| Compound | Symmetry | Theory | Atomic volume [Å³/atom] |
|---|---|---|---|
| Ti$_3$TaIn$_2$C$_2$ | #156 | r²SCAN+rVV10 | 14.9 |
| In$_7$ZrV$_8$O$_{32}$ | #12 | GGA-PBEsol | 13.6 |
| NiIrCl$_6$ | #163 | r²SCAN+rVV10 | 21.4 |
| ScAu$_2$ | #139 | r2SCAN meta-GGA | 18.3 |